Computed values

At the Boltzmann equation in r2SCAN, with In's mass set to 45 level, In6TeO12 in R-3 (temperature: 300, mass of: In, mass: 45.0) shows an orientation-averaged phonon thermal conductivity at 300 K from the Boltzmann transport equation using r²SCAN and a modified mass for one element of 6.30 W m⁻¹ K⁻¹, a maximum directional κL at 300 K from the r2SCAN phonon Boltzmann transport equation with one element's mass modified of 7.47 W m⁻¹ K⁻¹, a lowest directional κL at 300 K (r2SCAN, phonon BTE, mass of one element altered) of 5.72 W m⁻¹ K⁻¹, a κL,max/κL,min at 300 K (r²SCAN, BTE, mass of one element modified) of 1.31, a mean phonon thermal conductivity of the isotopically pure crystal at 300 K from the Boltzmann transport equation in r2SCAN, with the mass of one element altered of 6.31 W m⁻¹ K⁻¹ and a mean fractional linewidth ⟨Γ/ω⟩ at T = 300 K from the phonon BTE (r2SCAN, one element assigned a different mass) of 2.30 %.
At the Boltzmann equation in r2SCAN+rVV10, with Ba's mass set to 39 level, Cs2Ba4Zn5Sn29 in R3 (temperature: 300, mass of: Ba, mass: 39.0) shows an orientation-averaged phonon thermal conductivity at 300 K from the Boltzmann transport equation using r²SCAN and a modified mass for one element of 0.43 W m⁻¹ K⁻¹, a maximum directional κL at 300 K from the r2SCAN phonon Boltzmann transport equation with one element's mass modified of 0.43 W m⁻¹ K⁻¹, a lowest directional κL at 300 K (r2SCAN, phonon BTE, mass of one element altered) of 0.42 W m⁻¹ K⁻¹, a κL,max/κL,min at 300 K (r²SCAN, BTE, mass of one element modified) of 1.03, a mean phonon thermal conductivity of the isotopically pure crystal at 300 K from the Boltzmann transport equation in r2SCAN, with the mass of one element altered of 0.43 W m⁻¹ K⁻¹ and a mean fractional linewidth ⟨Γ/ω⟩ at T = 300 K from the phonon BTE (r2SCAN, one element assigned a different mass) of 4.00 %.
At the Boltzmann equation in r2SCAN, with W's mass set to 27 level, WAl6O12 in R-3 (temperature: 300, mass of: W, mass: 27.0) shows an orientation-averaged phonon thermal conductivity at 300 K from the Boltzmann transport equation using r²SCAN and a modified mass for one element of 9.13 W m⁻¹ K⁻¹, a maximum directional κL at 300 K from the r2SCAN phonon Boltzmann transport equation with one element's mass modified of 10.01 W m⁻¹ K⁻¹, a lowest directional κL at 300 K (r2SCAN, phonon BTE, mass of one element altered) of 8.69 W m⁻¹ K⁻¹, a κL,max/κL,min at 300 K (r²SCAN, BTE, mass of one element modified) of 1.15, a mean phonon thermal conductivity of the isotopically pure crystal at 300 K from the Boltzmann transport equation in r2SCAN, with the mass of one element altered of 9.14 W m⁻¹ K⁻¹ and a mean fractional linewidth ⟨Γ/ω⟩ at T = 300 K from the phonon BTE (r2SCAN, one element assigned a different mass) of 2.19 %.
At the Boltzmann equation in r2SCAN, with Co's mass set to 27 level, CoBO3 in R-3c (temperature: 300, mass of: Co, mass: 27.0) shows an orientation-averaged phonon thermal conductivity at 300 K from the Boltzmann transport equation using r²SCAN and a modified mass for one element of 79.64 W m⁻¹ K⁻¹, a maximum directional κL at 300 K from the r2SCAN phonon Boltzmann transport equation with one element's mass modified of 80.19 W m⁻¹ K⁻¹, a lowest directional κL at 300 K (r2SCAN, phonon BTE, mass of one element altered) of 78.55 W m⁻¹ K⁻¹, a κL,max/κL,min at 300 K (r²SCAN, BTE, mass of one element modified) of 1.02, a mean phonon thermal conductivity of the isotopically pure crystal at 300 K from the Boltzmann transport equation in r2SCAN, with the mass of one element altered of 81.38 W m⁻¹ K⁻¹ and a mean fractional linewidth ⟨Γ/ω⟩ at T = 300 K from the phonon BTE (r2SCAN, one element assigned a different mass) of 0.30 %.
At the Boltzmann equation in r2SCAN, with Be's mass set to 1 level, BeSiO3 in R-3c (temperature: 300, grain: 20, mass of: Be, mass: 1.0) shows an orientation-averaged phonon thermal conductivity at 300 K from the Boltzmann transport equation using r²SCAN and a modified mass for one element of 17.22 W m⁻¹ K⁻¹, a maximum directional κL at 300 K from the r2SCAN phonon Boltzmann transport equation with one element's mass modified of 21.58 W m⁻¹ K⁻¹, a lowest directional κL at 300 K (r2SCAN, phonon BTE, mass of one element altered) of 15.04 W m⁻¹ K⁻¹, a κL,max/κL,min at 300 K (r²SCAN, BTE, mass of one element modified) of 1.43, a mean phonon thermal conductivity of the isotopically pure crystal at 300 K from the Boltzmann transport equation in r2SCAN, with the mass of one element altered of 17.28 W m⁻¹ K⁻¹ and a mean fractional linewidth ⟨Γ/ω⟩ at T = 300 K from the phonon BTE (r2SCAN, one element assigned a different mass) of 4.46 %.
At the Boltzmann equation in r2SCAN, with Ba's mass set to 226 level, Sn3Ca2BaTe3O18 in P312 (temperature: 300, mass of: Ba, mass: 226.0) shows an orientation-averaged phonon thermal conductivity at 300 K from the Boltzmann transport equation using r²SCAN and a modified mass for one element of 5.20 W m⁻¹ K⁻¹, a maximum directional κL at 300 K from the r2SCAN phonon Boltzmann transport equation with one element's mass modified of 6.71 W m⁻¹ K⁻¹, a lowest directional κL at 300 K (r2SCAN, phonon BTE, mass of one element altered) of 2.19 W m⁻¹ K⁻¹, a κL,max/κL,min at 300 K (r²SCAN, BTE, mass of one element modified) of 3.07, a mean phonon thermal conductivity of the isotopically pure crystal at 300 K from the Boltzmann transport equation in r2SCAN, with the mass of one element altered of 5.30 W m⁻¹ K⁻¹ and a mean fractional linewidth ⟨Γ/ω⟩ at T = 300 K from the phonon BTE (r2SCAN, one element assigned a different mass) of 0.96 %.
According to Boltzmann equation in r2SCAN, with Mg's mass set to 65.4, MgCo2O4 in Fd-3m (temperature: 300, mass of: Mg, mass: 65.4) has an orientation-averaged phonon thermal conductivity at 300 K from the Boltzmann transport equation using r²SCAN and a modified mass for one element of 50.93 W m⁻¹ K⁻¹, a maximum directional κL at 300 K from the r2SCAN phonon Boltzmann transport equation with one element's mass modified of 50.93 W m⁻¹ K⁻¹, a lowest directional κL at 300 K (r2SCAN, phonon BTE, mass of one element altered) of 50.93 W m⁻¹ K⁻¹, a κL,max/κL,min at 300 K (r²SCAN, BTE, mass of one element modified) of 1.00, a mean phonon thermal conductivity of the isotopically pure crystal at 300 K from the Boltzmann transport equation in r2SCAN, with the mass of one element altered of 53.93 W m⁻¹ K⁻¹ and a mean fractional linewidth ⟨Γ/ω⟩ at T = 300 K from the phonon BTE (r2SCAN, one element assigned a different mass) of 0.32 %.
According to Boltzmann equation in r2SCAN, with Si's mass set to 72.6, ZnGe3Si4As2 in I-4m2 (temperature: 300, mass of: Si, mass: 72.6) has an orientation-averaged phonon thermal conductivity at 300 K from the Boltzmann transport equation using r²SCAN and a modified mass for one element of 31.41 W m⁻¹ K⁻¹, a maximum directional κL at 300 K from the r2SCAN phonon Boltzmann transport equation with one element's mass modified of 36.79 W m⁻¹ K⁻¹, a lowest directional κL at 300 K (r2SCAN, phonon BTE, mass of one element altered) of 20.64 W m⁻¹ K⁻¹, a κL,max/κL,min at 300 K (r²SCAN, BTE, mass of one element modified) of 1.78, a mean phonon thermal conductivity of the isotopically pure crystal at 300 K from the Boltzmann transport equation in r2SCAN, with the mass of one element altered of 33.33 W m⁻¹ K⁻¹ and a mean fractional linewidth ⟨Γ/ω⟩ at T = 300 K from the phonon BTE (r2SCAN, one element assigned a different mass) of 0.43 %.
According to Boltzmann equation in r2SCAN, with N's mass set to 11, GaGeCN in P3m1 (temperature: 300, mass of: N, mass: 11.0) has an orientation-averaged phonon thermal conductivity at 300 K from the Boltzmann transport equation using r²SCAN and a modified mass for one element of 188.86 W m⁻¹ K⁻¹, a maximum directional κL at 300 K from the r2SCAN phonon Boltzmann transport equation with one element's mass modified of 199.35 W m⁻¹ K⁻¹, a lowest directional κL at 300 K (r2SCAN, phonon BTE, mass of one element altered) of 167.86 W m⁻¹ K⁻¹, a κL,max/κL,min at 300 K (r²SCAN, BTE, mass of one element modified) of 1.19, a mean phonon thermal conductivity of the isotopically pure crystal at 300 K from the Boltzmann transport equation in r2SCAN, with the mass of one element altered of 375.34 W m⁻¹ K⁻¹ and a mean fractional linewidth ⟨Γ/ω⟩ at T = 300 K from the phonon BTE (r2SCAN, one element assigned a different mass) of 0.10 %.
According to Boltzmann equation in r2SCAN, with Ta's mass set to 92.9, Nb2TaYO6 in C2221 (temperature: 300, mass of: Ta, mass: 92.9) has an orientation-averaged phonon thermal conductivity at 300 K from the Boltzmann transport equation using r²SCAN and a modified mass for one element of 27.71 W m⁻¹ K⁻¹, a maximum directional κL at 300 K from the r2SCAN phonon Boltzmann transport equation with one element's mass modified of 37.55 W m⁻¹ K⁻¹, a lowest directional κL at 300 K (r2SCAN, phonon BTE, mass of one element altered) of 10.69 W m⁻¹ K⁻¹, a κL,max/κL,min at 300 K (r²SCAN, BTE, mass of one element modified) of 3.51, a mean phonon thermal conductivity of the isotopically pure crystal at 300 K from the Boltzmann transport equation in r2SCAN, with the mass of one element altered of 27.74 W m⁻¹ K⁻¹ and a mean fractional linewidth ⟨Γ/ω⟩ at T = 300 K from the phonon BTE (r2SCAN, one element assigned a different mass) of 0.43 %.
According to Boltzmann equation in r2SCAN, with Th's mass set to 140.1, Pd6ThO8 in Fm-3m (temperature: 300, mass of: Th, mass: 140.1) has an orientation-averaged phonon thermal conductivity at 300 K from the Boltzmann transport equation using r²SCAN and a modified mass for one element of 37.16 W m⁻¹ K⁻¹, a maximum directional κL at 300 K from the r2SCAN phonon Boltzmann transport equation with one element's mass modified of 37.16 W m⁻¹ K⁻¹, a lowest directional κL at 300 K (r2SCAN, phonon BTE, mass of one element altered) of 37.16 W m⁻¹ K⁻¹, a κL,max/κL,min at 300 K (r²SCAN, BTE, mass of one element modified) of 1.00, a mean phonon thermal conductivity of the isotopically pure crystal at 300 K from the Boltzmann transport equation in r2SCAN, with the mass of one element altered of 41.94 W m⁻¹ K⁻¹ and a mean fractional linewidth ⟨Γ/ω⟩ at T = 300 K from the phonon BTE (r2SCAN, one element assigned a different mass) of 0.22 %.
At the Boltzmann equation in r2SCAN+rVV10, with N's mass set to 86.6 level, 2H-AlN (temperature: 300, grain: 20, mass of: N, mass: 86.6) shows an orientation-averaged phonon thermal conductivity at 300 K from the Boltzmann transport equation using r²SCAN and a modified mass for one element of 181.77 W m⁻¹ K⁻¹, a maximum directional κL at 300 K from the r2SCAN phonon Boltzmann transport equation with one element's mass modified of 183.88 W m⁻¹ K⁻¹, a lowest directional κL at 300 K (r2SCAN, phonon BTE, mass of one element altered) of 177.54 W m⁻¹ K⁻¹, a κL,max/κL,min at 300 K (r²SCAN, BTE, mass of one element modified) of 1.04, a mean phonon thermal conductivity of the isotopically pure crystal at 300 K from the Boltzmann transport equation in r2SCAN, with the mass of one element altered of 182.82 W m⁻¹ K⁻¹ and a mean fractional linewidth ⟨Γ/ω⟩ at T = 300 K from the phonon BTE (r2SCAN, one element assigned a different mass) of 0.33 %.
At the Boltzmann equation in r2SCAN, with Al's mass set to 45 level, ScAl(BO3)2 in R-3 (temperature: 300, grain: 20, mass of: Al, mass: 45.0) shows an orientation-averaged phonon thermal conductivity at 300 K from the Boltzmann transport equation using r²SCAN and a modified mass for one element of 19.02 W m⁻¹ K⁻¹, a maximum directional κL at 300 K from the r2SCAN phonon Boltzmann transport equation with one element's mass modified of 20.32 W m⁻¹ K⁻¹, a lowest directional κL at 300 K (r2SCAN, phonon BTE, mass of one element altered) of 16.40 W m⁻¹ K⁻¹, a κL,max/κL,min at 300 K (r²SCAN, BTE, mass of one element modified) of 1.24, a mean phonon thermal conductivity of the isotopically pure crystal at 300 K from the Boltzmann transport equation in r2SCAN, with the mass of one element altered of 19.17 W m⁻¹ K⁻¹ and a mean fractional linewidth ⟨Γ/ω⟩ at T = 300 K from the phonon BTE (r2SCAN, one element assigned a different mass) of 0.90 %.
At the Boltzmann equation in r2SCAN, with Be's mass set to 65.4 level, BeZnS2 in I-42d (temperature: 300, grain: 20, mass of: Be, mass: 65.4) shows an orientation-averaged phonon thermal conductivity at 300 K from the Boltzmann transport equation using r²SCAN and a modified mass for one element of 29.53 W m⁻¹ K⁻¹, a maximum directional κL at 300 K from the r2SCAN phonon Boltzmann transport equation with one element's mass modified of 29.91 W m⁻¹ K⁻¹, a lowest directional κL at 300 K (r2SCAN, phonon BTE, mass of one element altered) of 28.78 W m⁻¹ K⁻¹, a κL,max/κL,min at 300 K (r²SCAN, BTE, mass of one element modified) of 1.04, a mean phonon thermal conductivity of the isotopically pure crystal at 300 K from the Boltzmann transport equation in r2SCAN, with the mass of one element altered of 31.02 W m⁻¹ K⁻¹ and a mean fractional linewidth ⟨Γ/ω⟩ at T = 300 K from the phonon BTE (r2SCAN, one element assigned a different mass) of 1.37 %.
According to Boltzmann equation in r2SCAN, with Pt's mass set to 106.4, Pt2Lu2O7 in Fd-3m (temperature: 300, mass of: Pt, mass: 106.4) has an orientation-averaged phonon thermal conductivity at 300 K from the Boltzmann transport equation using r²SCAN and a modified mass for one element of 12.81 W m⁻¹ K⁻¹, a maximum directional κL at 300 K from the r2SCAN phonon Boltzmann transport equation with one element's mass modified of 12.81 W m⁻¹ K⁻¹, a lowest directional κL at 300 K (r2SCAN, phonon BTE, mass of one element altered) of 12.81 W m⁻¹ K⁻¹, a κL,max/κL,min at 300 K (r²SCAN, BTE, mass of one element modified) of 1.00, a mean phonon thermal conductivity of the isotopically pure crystal at 300 K from the Boltzmann transport equation in r2SCAN, with the mass of one element altered of 12.88 W m⁻¹ K⁻¹ and a mean fractional linewidth ⟨Γ/ω⟩ at T = 300 K from the phonon BTE (r2SCAN, one element assigned a different mass) of 1.40 %.
According to Boltzmann equation in r2SCAN, with Si's mass set to 9, chalcopyrite BeSiN2 (temperature: 300, mass of: Si, mass: 9.0) has an orientation-averaged phonon thermal conductivity at 300 K from the Boltzmann transport equation using r²SCAN and a modified mass for one element of 315.02 W m⁻¹ K⁻¹, a maximum directional κL at 300 K from the r2SCAN phonon Boltzmann transport equation with one element's mass modified of 329.81 W m⁻¹ K⁻¹, a lowest directional κL at 300 K (r2SCAN, phonon BTE, mass of one element altered) of 307.63 W m⁻¹ K⁻¹, a κL,max/κL,min at 300 K (r²SCAN, BTE, mass of one element modified) of 1.07, a mean phonon thermal conductivity of the isotopically pure crystal at 300 K from the Boltzmann transport equation in r2SCAN, with the mass of one element altered of 321.48 W m⁻¹ K⁻¹ and a mean fractional linewidth ⟨Γ/ω⟩ at T = 300 K from the phonon BTE (r2SCAN, one element assigned a different mass) of 0.12 %.